Calculated properties

r2SCAN+U predicts that monoclinic NiWO4 has an elongation ratio of the Wulff shape of 1.13, an equilibrium crystal shape (ECS) flatness of 1.248, a surface area fraction of the dominant form on the equilibrium crystal shape of 25 %, a Wulff-shape surface energy Σγ_hkl A_hkl/ΣA_hkl of 0.94 J m⁻², an energy of formation of a 5 nm nanocrystal of -1.858 eV atom⁻¹ and a sphericity of the Wulff shape of 0.92.
r²SCAN predicts that Ba3CrO5 (I4/mcm, #140) has an elongation ratio of the Wulff shape of 1.13, an equilibrium crystal shape (ECS) flatness of 1, a surface area fraction of the dominant form on the equilibrium crystal shape of 46 %, a Wulff-shape surface energy Σγ_hkl A_hkl/ΣA_hkl of 0.74 J m⁻², an energy of formation of a 5 nm nanocrystal of -2.685 eV atom⁻¹ and a sphericity of the Wulff shape of 0.931.
r²SCAN gives YB12 (Fm-3m, #225) (remark: with most of the surface rearranged) an elongation ratio of the Wulff shape of 1, an equilibrium crystal shape (ECS) flatness of 1, a Wulff-shape surface energy Σγ_hkl A_hkl/ΣA_hkl of 2.72 J m⁻², an energy of formation of a 5 nm nanocrystal of -0.094 eV atom⁻¹, a sphericity of the Wulff shape of 0.96 and an area fraction of {100} facets in the Wulff shape of 20.5 %.
r2SCAN+rVV10 gives In6Se7 (P2_1/m, #11) an elongation ratio of the Wulff shape of 1.06, an equilibrium crystal shape (ECS) flatness of 1.289, a surface area fraction of the dominant form on the equilibrium crystal shape of 26 %, a Wulff-shape surface energy Σγ_hkl A_hkl/ΣA_hkl of 0.42 J m⁻², an energy of formation of a 5 nm nanocrystal of -0.555 eV atom⁻¹ and a sphericity of the Wulff shape of 0.91.
r²SCAN gives LuFe6Sn6 (P6/mmm, #191) an elongation ratio of the Wulff shape of 1.02, an equilibrium crystal shape (ECS) flatness of 1, a Wulff-shape surface energy Σγ_hkl A_hkl/ΣA_hkl of 1.04 J m⁻², an energy of formation of a 5 nm nanocrystal of 0.085 eV atom⁻¹ and a sphericity of the Wulff shape of 0.94.
r²SCAN predicts that La4TaN5 (I4, #79) has an elongation ratio of the Wulff shape of 1.09, an equilibrium crystal shape (ECS) flatness of 1, a surface area fraction of the dominant form on the equilibrium crystal shape of 44.9 %, a Wulff-shape surface energy Σγ_hkl A_hkl/ΣA_hkl of 0.87 J m⁻², an energy of formation of a 5 nm nanocrystal of -1.375 eV atom⁻¹ and a sphericity of the Wulff shape of 0.91.
r²SCAN predicts that LaCu3Fe4O12 (Im-3, #204) has an elongation ratio of the Wulff shape of 1, an equilibrium crystal shape (ECS) flatness of 1, a Wulff-shape surface energy Σγ_hkl A_hkl/ΣA_hkl of 1.074 J m⁻² and an energy of formation of a 5 nm nanocrystal of -1.496 eV atom⁻¹.
r²SCAN predicts that Ti13In3 (Amm2, #38) has an elongation ratio of the Wulff shape of 1.03, an equilibrium crystal shape (ECS) flatness of 1.02, a surface area fraction of the dominant form on the equilibrium crystal shape of 36 %, a Wulff-shape surface energy Σγ_hkl A_hkl/ΣA_hkl of 1.617 J m⁻², an energy of formation of a 5 nm nanocrystal of 0.140 eV atom⁻¹ and a sphericity of the Wulff shape of 0.94.
r²SCAN predicts that MAX-phase Zr2InN has an elongation ratio of the Wulff shape of 1.28, an equilibrium crystal shape (ECS) flatness of 1, a surface area fraction of the dominant form on the equilibrium crystal shape of 48 %, a Wulff-shape surface energy Σγ_hkl A_hkl/ΣA_hkl of 1.606 J m⁻², an energy of formation of a 5 nm nanocrystal of -0.998 eV atom⁻¹ and a sphericity of the Wulff shape of 0.93.
r²SCAN predicts that Ti3SiC2 (P6_3/mmc, #194) has an elongation ratio of the Wulff shape of 1.37, an equilibrium crystal shape (ECS) flatness of 1, a surface area fraction of the dominant form on the equilibrium crystal shape of 45.9 %, a Wulff-shape surface energy Σγ_hkl A_hkl/ΣA_hkl of 2.38 J m⁻², an energy of formation of a 5 nm nanocrystal of -0.697 eV atom⁻¹ and a sphericity of the Wulff shape of 0.93.
r²SCAN gives CeThCN (P4/mmm, #123) an elongation ratio of the Wulff shape of 1.12, an equilibrium crystal shape (ECS) flatness of 1, a surface area fraction of the dominant form on the equilibrium crystal shape of 69 %, a Wulff-shape surface energy Σγ_hkl A_hkl/ΣA_hkl of 0.85 J m⁻², an energy of formation of a 5 nm nanocrystal of -0.889 eV atom⁻¹ and a sphericity of the Wulff shape of 0.80.
r²SCAN gives W2As3 (C2/m, #12) an elongation ratio of the Wulff shape of 1.06, an equilibrium crystal shape (ECS) flatness of 1.553, a surface area fraction of the dominant form on the equilibrium crystal shape of 41 %, a Wulff-shape surface energy Σγ_hkl A_hkl/ΣA_hkl of 0.99 J m⁻², an energy of formation of a 5 nm nanocrystal of 0.055 eV atom⁻¹ and a sphericity of the Wulff shape of 0.84.
r2SCAN+rVV10 predicts that kotulskite (PdTe) (P6_3/mmc, #194) (remark: with most of the surface rearranged) has an elongation ratio of the Wulff shape of 1.17, an equilibrium crystal shape (ECS) flatness of 1, a Wulff-shape surface energy Σγ_hkl A_hkl/ΣA_hkl of 0.65 J m⁻², an energy of formation of a 5 nm nanocrystal of -0.249 eV atom⁻¹ and a sphericity of the Wulff shape of 0.93.
r²SCAN gives Al2C (P6_3/mmc, #194) an elongation ratio of the Wulff shape of 1.57, an equilibrium crystal shape (ECS) flatness of 1, a surface area fraction of the dominant form on the equilibrium crystal shape of 60 %, a Wulff-shape surface energy Σγ_hkl A_hkl/ΣA_hkl of 1.50 J m⁻², an energy of formation of a 5 nm nanocrystal of 0.092 eV atom⁻¹ and a sphericity of the Wulff shape of 0.91.
r²SCAN gives MgFeGe (P4/nmm, #129) an elongation ratio of the Wulff shape of 1, an equilibrium crystal shape (ECS) flatness of 1.2, a surface area fraction of the dominant form on the equilibrium crystal shape of 49 %, a Wulff-shape surface energy Σγ_hkl A_hkl/ΣA_hkl of 1.07 J m⁻², an energy of formation of a 5 nm nanocrystal of -0.027 eV atom⁻¹ and a sphericity of the Wulff shape of 0.93.
r2SCAN+rVV10 predicts that CuPtAsSe2 (Cmc21) has an elongation ratio of the Wulff shape of 1.1, an equilibrium crystal shape (ECS) flatness of 1.41, a surface area fraction of the dominant form on the equilibrium crystal shape of 32 %, a Wulff-shape surface energy Σγ_hkl A_hkl/ΣA_hkl of 0.84 J m⁻², an energy of formation of a 5 nm nanocrystal of -0.272 eV atom⁻¹ and a sphericity of the Wulff shape of 0.90.